Calculated properties

TlPuV2O8 (C2/m, monoclinic) by r²SCAN -> net magnetic moment 0.25 μB/atom
potassium hexafluorobromate (KBrF6) (R-3m, rhombohedral) by r²SCAN -> electron mass (in the ab plane) 6.9 m_e, electron mass (along c) 2.8 m_e
Y2Pt4Al3Ge (P-4m2, tetragonal) by r²SCAN -> shear modulus 47.6 GPa, Young's modulus 129 GPa, Poisson ratio 0.35, density 10.2 g/cm³, hydrostatic bulk modulus 144 GPa, universal anisotropy index 0.36
Tb2Mg3Ni2 (Cmmm, orthorhombic) by r²SCAN (remark: metallic, and in good metals electrons carry most of the heat) -> bulk over shear modulus 2.24, longitudinal sound speed 3.95 km/s, transverse sound speed 2.09 km/s, mean sound speed 2.33 km/s, Debye temperature 250 K, minimum lattice thermal conductivity 0.59 W/(m K)
ZnGa4Sn (C2/m), 119Sn Mössbauer spectrum by r²SCAN -> isomer shift against CaSnO3 or SnO2 (Sn) 2.80 mm/s, quadrupole splitting (Sn) -0.26 mm/s, field gradient Vzz (Sn) 3.12 ×10²¹ V/m², field gradient's asymmetry (Sn) 0.30
InAlO3 (R-3, rhombohedral) by r²SCAN -> electrons per atom (filled shells, In 5s) 0.5, band centre from the valence band top (filled shells, In 5s) -4.70 eV, electrons per atom (filled shells, In 5p) 0.7, band centre from the valence band top (filled shells, In 5p) -3.10 eV, electrons per atom (filled shells, Al 3p) 0.7, band centre from the valence band top (filled shells, Al 3p) -3.17 eV
V2CrFe (P4/mmm, tetragonal) by r²SCAN -> nearest neighbours (V–Fe) 2.54 Å, nearest neighbours (V–Cr) 2.55 Å
CaLaAgFeO6 (P1, triclinic) by r2SCAN+U -> distance to the next valence band of its spin 0.14 eV
PdAuZn4 (C2/m, monoclinic) by r²SCAN -> width of hyperbolic range 0.00 eV, mean interband ε2 from 800 to 2500 nm 34
UHBr2 (R3m, rhombohedral) by r2SCAN+rVV10 -> net magnetic moment 0.00 μB/atom
Ni2IrCu2Zn2 (C2/m) by r²SCAN -> electrons per atom (filled shells, Ni 3d) 8.9, band centre from the Fermi level (filled shells, Ni 3d) -1.81 eV, electrons per atom (filled shells, Ir 5d) 8.4, band centre from the Fermi level (filled shells, Ir 5d) -3.01 eV, electrons per atom (filled shells, Cu 3d) 9.8, band centre from the Fermi level (filled shells, Cu 3d) -3.19 eV
Mg3PtO2(BO3)2 (C2/m, monoclinic) by r²SCAN -> elastic constant (C46) -9.6 GPa
Ba3ScRu2O9 (P-3m1, trigonal) by r²SCAN -> bulk modulus 167 GPa
CsK2Cd2Cl7 (I4/mmm) by r2SCAN+rVV10 -> computed band gap 3.22 eV
Y2HgS4 (Fd-3m) by r2SCAN+rVV10 -> electrons per atom (filled shells, Y 4d) 1.7, electrons per atom (filled shells, Hg 5d) 9.9, band centre from the valence band top (filled shells, Hg 5d) -6.03 eV, electrons per atom (filled shells, S 3p) 4.8, band centre from the valence band top (filled shells, S 3p) -1.75 eV
Hf2FeP (P2_1/m, monoclinic) by r²SCAN -> plasma frequency 2.53 eV, rms Fermi velocity 3.27 ×10⁵ m/s, resistivity times mean free path 26.5 ×10⁻¹⁶ Ω m², lowest plasma frequency 1.80 eV, highest plasma frequency 2.88 eV, resistivity times mean free path along best axis 19.4 ×10⁻¹⁶ Ω m²
La3Co2ScO9 (P-3m1, trigonal) by r2SCAN+U -> mean Bader basin volume (La) 17.5 Å³, mean Bader basin volume (Co) 6.7 Å³, mean Bader basin volume (Sc) 7.4 Å³, mean Bader basin volume (O) 11.1 Å³
NbNi3Pt4 (I4/mmm, tetragonal) by r²SCAN -> shear modulus 101 GPa, Young's modulus 266 GPa, Poisson ratio 0.31, density 15.7 g/cm³, hydrostatic bulk modulus 235 GPa, universal anisotropy index 0.40
Ba4MgIn3 (P4/mmm, tetragonal) by r²SCAN -> states at the Fermi level per eV per atom of its element (Ba 5d) 0.42, states at the Fermi level per eV per atom of its element (In 5s) 0.033, states at the Fermi level per eV per atom of its element (In 5p) 0.84
V7O13 (P1, triclinic) by r2SCAN+U shifted to the HSE06 gap -> refractive index at long wavelengths 3.17, electronic permittivity 10.1, refractive index at 589 nm 3.03, birefringence at long wavelengths 0.289, birefringence at 589 nm 0.308, onset of direct absorption at 1 per μm 1.26 eV
Rb3Sr2PaO6 (C2/m) by r2SCAN shifted to the HSE06 gap -> onset of direct absorption at 1 per μm 5.11 eV, computed onset above band gap 0.10 eV, onset of direct absorption at 10 per μm 5.92 eV, direct absorption at 589 nm 0.00 per μm, efficiency of an ideal solar cell 0.5 μm thick by direct absorption 0.0 %
Cu4CoBr6F (Cm, monoclinic) by r2SCAN+U -> nearest neighbours (Cu–F) 2.09 Å, nearest neighbours (Cu–Br) 2.39 Å, nearest neighbours (Co–Br) 2.58 Å
Mg14ZrGa (Amm2) by r²SCAN -> resistivity times mean free path along worst axis 20.2 ×10⁻¹⁶ Ω m²
FeCo5Al4 (P4/mmm) by r²SCAN -> absorption of a small sphere in water (400 to 700 nm) 15 μm²/μm³, absorption of a small sphere in water (700 to 1350 nm) 6.0 μm²/μm³